γ-InSe (R3m) doped with As on 3.12% of the Se sites (5.3×10²⁰ cm⁻³) (3D bulk layered phase, charge-neutral ordered dopants, site bonded to 3 In, lower half of its layer along z, undoped r2SCAN+rVV10 cell, 3m dopant site, no spin-orbit) was studied in LAK on r²SCAN+rVV10 geometries (remark: not checked against measurements; another form is close in energy, and other methods may prefer it), where its valence band maximum minus Fermi energy for the pristine crystal with an equal number of holes in the rigid-band picture equals 0.310 eV and its electronic density of states at E<sub>F</sub> from the undoped band structure, held rigid with the same number of valence band holes equals 2.9e+21 per eV per cm³.
Within HSE06 on r²SCAN geometries, BAs (F-43m) with Be on 3.12% of the B sites (1.1×10²¹ cm⁻³) (periodic array of neutral dopants, at the undoped r2SCAN lattice, no spin-orbit coupling) (remark: not checked against measurements) is found to have a hole Fermi energy measured down from the top of the valence band of 0.379 eV and a depth of E<sub>F</sub> below the CB edge of 2.110 eV.
AlAs:Cd (F-43m, [Cd] = 1.4×10²¹ cm⁻³, 6.25% of the Al sublattice) (non-SOC calculation, ordered array of neutral impurities, host at its undoped r2SCAN lattice constants) was studied in TASK on r²SCAN geometries (remark: not checked against measurements), where its valence band maximum minus Fermi energy for the pristine crystal with an equal number of holes in the rigid-band picture equals 0.232 eV and its electronic density of states at E<sub>F</sub> from the undoped band structure, held rigid with the same number of valence band holes equals 8.8e+21 per eV per cm³.
GaAlAs<sub>2</sub>:Be (P-4m2, [Be] = 6.8×10²⁰ cm⁻³, 6.25% of Al sites) (ordered-alloy model without spin-orbit coupling, periodic arrangement of neutral dopant atoms, undoped bulk r2SCAN cell dimensions) was studied in LAK on r²SCAN geometries (remark: not checked against measurements), where its distance of E<sub>F</sub> below the VB edge (undoped host, equal number of holes, jellium countercharge) equals 0.185 eV.